Simulation summary

PBEsol gives Ag2CdGeTe4 [I-4] (remark: without LO-TO splitting) a highest optical phonon frequency at Γ of 208 cm-1.
PET-MAD-S 1.6+D3(BJ) (machine-learned potential) predicts that Au2TiF6 [P-31m] (on the lattice of Ag2TiF6) (remark: without LO-TO splitting) has a highest optical phonon frequency at Γ of 648 cm-1.
r2SCAN+D3(BJ) predicts that AsFCl2 [Cm] (pressurized to 1.5 GPa) (remark: doubtful: it relaxed to a cell whose proportions differ from the given one's by over 8%; without LO-TO splitting) has a highest optical phonon frequency at Γ of 566 cm-1.
PBEsol gives GaAl2B2N5 [Imm2] (remark: without LO-TO splitting) a highest optical phonon frequency at Γ of 1028 cm-1.
r2SCAN gives MgCdO2 [I-42d] (pressurized to 12 GPa) (remark: without LO-TO splitting) a highest optical phonon frequency at Γ of 637 cm-1.
PBEsol predicts that LuSF [P4/nmm] (remark: without LO-TO splitting) has a highest optical phonon frequency at Γ of 368 cm-1.
PBEsol predicts that CsMg4PAs2 [P4/mmm] (at 1.5 GPa) (remark: without LO-TO splitting) has a highest optical phonon frequency at Γ of 325 cm-1.
r2SCAN gives Cs2Zn3Zr2S8 [P-1] (remark: without LO-TO splitting) a highest optical phonon frequency at Γ of 378 cm-1.
PBEsol predicts that L12 PtPd3 (under biaxial strain of -1% in the (001) plane) (remark: without LO-TO splitting) has a highest optical phonon frequency at Γ of 229 cm-1.
MACE-MPA-0 (machine-learned potential) gives Mn2CoSn [F-43m] (under biaxial strain of +2% in the (111) plane) (remark: without LO-TO splitting) a highest optical phonon frequency at Γ of 203 cm-1.
rVV10 predicts that TaSe2 [R-3m] (+2% biaxial strain in the (0001) plane) (remark: without LO-TO splitting) has a highest optical phonon frequency at Γ of 241 cm-1.
MACE-MPA-0 (machine-learned potential) predicts that Na2ScAsS4 [P2/m] (remark: without LO-TO splitting) has a highest optical phonon frequency at Γ of 296 cm-1.
rVV10 gives C3S2 (carbon subsulfide) [Cmce] (pressurized to 1 GPa) (remark: without LO-TO splitting) a highest optical phonon frequency at Γ of 2125 cm-1.
PBEsol predicts that Sc2ZnSnO6 [R3] (uniaxially strained by +2% along [0001], zero transverse strain) (remark: without LO-TO splitting) has a highest optical phonon frequency at Γ of 620 cm-1.
MACE-MPA-0 (machine-learned potential) gives LaPdMnGe2 [I-4m2] (remark: without LO-TO splitting) a highest optical phonon frequency at Γ of 201 cm-1.
SG4 gives Mg2Zn4S3Te3 [P3m1] (remark: without LO-TO splitting) a highest optical phonon frequency at Γ of 382 cm-1.